Relaxed structures from a DFT study of Y on Hf's site next to interstitial Cu in HfO2 (P21/c)

They can include metastable forms, forms that only their symmetry keeps from distorting, and reference structures, such as a clean host or a free molecule. Many lattices were held, and may come from another functional. Learned potentials proposed many of the starting structures, and made any amorphous part.

A supercell with the defect (1 Cu, 47 Hf, 96 O and 1 Y atoms, charge +1, net moment 1 μB), relaxed in HSE06:
145
Lattice="-4.2489 10.3633 -5.2169 4.2489 10.3633 5.2169 11.0918 -5.1816 -5.2374" pbc="T T T"
Hf 7.499 5.415 -8.77
O 6.06 6.57 -7.879
O 6.61 3.863 -7.693
O 6.649 9.042 -7.727
O 8.481 0.876 -7.054
O 3.339 6.002 -7.017
O 8.409 6.072 -7.003
O 8.464 11.233 -7.046
Hf 5.08 10.156 -6.75
Hf 5.03 4.954 -6.695
Hf 7.313 2.378 -6.323
Hf 2.224 7.535 -6.311
Hf 7.269 7.595 -6.266
O 9.037 3.471 -6.089
O 3.957 8.603 -6.055
O -1.238 8.76 -6.094
O 9.025 -1.722 -6.044
O 3.89 3.433 -6.011
O 9.007 8.645 -6.029
O 5.751 1.26 -5.36
O 0.705 6.363 -5.368
O 10.845 6.447 -5.368
O 0.611 11.612 -5.364
O 10.779 11.622 -5.379
O 10.824 -3.907 -5.3
O 10.846 1.262 -5.327
O 5.724 6.425 -5.301
O 5.726 11.617 -5.337
O 1.209 9.145 -5.232
Cu -1.694 10.387 -5.221
O 6.208 3.918 -5.107
O 6.214 9.116 -5.098
O 8.062 1.748 -4.454
O 2.94 6.908 -4.41
O 8.027 6.927 -4.396
O -2.199 12.043 -4.412
O 2.926 12.089 -4.427
O 8.017 12.099 -4.422
Hf 9.733 -2.352 -4.157
Hf 9.785 2.823 -4.163
Hf 9.76 7.992 -4.152
Hf 9.734 13.15 -4.162
Hf 4.654 2.796 -4.146
Y -0.424 7.904 -4.116
Hf 4.651 7.983 -4.127
Hf -0.434 13.205 -4.135
Hf 4.654 13.165 -4.139
Hf 6.923 0.224 -3.773
Hf 11.971 0.225 -3.702
Hf 1.787 5.376 -3.69
Hf 6.872 5.393 -3.694
Hf 11.99 5.397 -3.718
Hf 1.763 10.567 -3.711
Hf 6.864 10.58 -3.689
Hf 11.969 10.569 -3.726
Hf 6.876 15.751 -3.712
O 8.626 -0.819 -3.457
O -1.731 9.63 -3.465
O 3.495 4.301 -3.412
O 8.6 4.32 -3.443
O 3.476 9.495 -3.423
O 8.597 9.518 -3.44
O 3.478 14.67 -3.425
O 8.608 14.692 -3.422
O 5.346 1.316 -2.771
O 10.425 6.511 -2.752
O 5.31 16.869 -2.754
O 10.408 1.352 -2.731
O 5.311 6.512 -2.712
O 0.181 11.716 -2.746
O 5.296 11.696 -2.717
O 10.422 11.709 -2.746
O 5.887 -1.387 -2.603
O 0.267 6.43 -2.636
O 0.671 3.834 -2.503
O 5.79 3.828 -2.501
O 10.906 3.851 -2.517
O 5.778 9.028 -2.496
O 10.892 9.019 -2.532
O 0.679 9.083 -2.462
O 0.673 14.222 -2.51
O 5.79 14.194 -2.503
O 7.595 0.845 -1.827
O 7.609 6.029 -1.807
O 2.552 6.065 -1.806
O 12.734 6.058 -1.828
O 2.504 11.246 -1.826
O 7.605 11.223 -1.8
O 2.533 16.454 -1.827
Hf 4.458 -0.241 -1.681
O 2.548 0.848 -1.739
Hf 9.338 4.966 -1.552
Hf 9.333 10.149 -1.554
Hf -0.896 4.985 -1.531
Hf 4.231 4.967 -1.525
Hf 4.209 10.148 -1.53
Hf -0.901 10.191 -1.534
Hf -0.916 15.32 -1.529
Hf 4.239 15.318 -1.54
Hf 1.278 2.439 -1.092
Hf 6.468 2.383 -1.09
Hf 11.538 2.377 -1.103
Hf 1.334 7.555 -1.08
Hf 6.443 7.551 -1.095
Hf 11.556 7.562 -1.119
Hf 1.335 12.746 -1.095
Hf 6.418 12.719 -1.071
Hf 1.29 17.886 -1.097
O 8.174 3.447 -0.823
O 3.029 3.455 -0.799
O 13.259 3.461 -0.824
O 3.053 8.644 -0.797
O 8.175 8.62 -0.848
O 3.046 13.832 -0.803
O 4.884 6.433 -0.104
O 9.998 6.435 -0.149
O 4.869 11.593 -0.095
O 0.246 3.924 0.104
O 5.356 3.923 0.109
O 10.463 3.926 0.099
O 0.236 9.119 0.114
O 5.369 9.098 0.122
O 10.484 9.118 0.052
O 5.359 14.246 0.121
O 0.234 14.291 0.095
O 0.215 19.499 0.135
O 1.961 17.24 0.742
O 2.07 6.9 0.804
O 7.197 6.903 0.781
O 12.273 6.924 0.799
O 2.067 12.083 0.792
O 7.177 12.066 0.837
Hf 8.93 7.957 1.019
Hf 3.785 7.986 1.082
Hf 3.783 13.166 1.082
Hf 6.025 5.41 1.52
Hf 6.014 10.542 1.526
O 2.592 4.288 1.803
O 2.618 9.498 1.812
O 7.784 9.497 1.762
O 2.617 14.681 1.803
O 4.444 6.512 2.496
O 4.479 11.695 2.526
O 4.917 9.034 2.728
Hf 3.34 10.148 3.7
